Simulation summary

Calculations on C solute atom at the Σ9 (221) symmetric tilt grain boundary about the [1-10] axis in body-centred cubic Mo (one segregated atom for every 0.89 nm² of boundary) with r²SCAN (remark: not checked against measurements) yield an interstitial free-surface segregation energy relative to bulk Mo, solute left where the cleavage places it (negative when bound) of -1.62 eV. Calculations on interfacial H at coincident Mo(110)/w-AlN(000-1) (N-terminated) (A = 0.84 nm² per solute, coincidence lattice of 6:5 surface meshes, azimuthal rotation 19.5°, AlN strained by 1.4% and -0.6%) with r²SCAN (remark: not checked against measurements; an idealized interface, with no sites tried inside the AlN) yield a surface segregation energy of an interstitial solute from bulk Mo onto the Mo fracture surface (< 0 when bound) of -1.38 eV. With r²SCAN, we obtain for interfacial H in the Mo(110)/Si3N4(0001) coincidence interface (beta polymorph of Si3N4) (A = 1.05 nm² per solute, coincidence lattice of 15:2 surface meshes, azimuthal rotation 19.5°, Si3N4 strained by 3.6% and 1.5%) (remark: not checked against measurements; an idealized interface, with no sites tried inside the Si3N4; the fracture surfaces are metastable; may not be fully relaxed; includes a transfer of charge that parted faces wouldn't have) a free surface segregation energy, bulk Mo interstitial site → Si3N4 fracture surface (negative when surface-bound) of -2.28 eV.